Formula; System; Method; Remark; Isotropic ⁴⁵Sc hyperfine coupling a [MHz]; Axial ⁴⁵Sc hyperfine coupling b (A∥ = a + 2b) [MHz]
monoclinic HfO₂; F-on-O substitution complexed with a Sc-on-Hf substitution, charge +1, spin 1/2, on the O site with 3 Hf at a mean 2.08 Å, about C1 symmetry, nucleus: Sc with 6 O at 2.09 to 2.21 Å and 1 F at 2.19 Å, part of the defect, 2.16 Å from the atom with the most spin; PBEsol on HSE06 geometries; transition-metal guests' couplings missed their lab check; -6.84; 0.15